Calculated properties

Task: estimate the DFT-r2SCAN result for Lu5In5Te8Se2 in #166.
Answer: mass per unit volume 6.82 g cm⁻³, energy relative to competing phases 51 meV per atom and atomisation energy per atom 3.97 eV per atom

Task: estimate the r2SCAN+rVV10 result for Ba4Bi2O in I4/mmm.
Answer: ΔH_f -1.73 eV per atom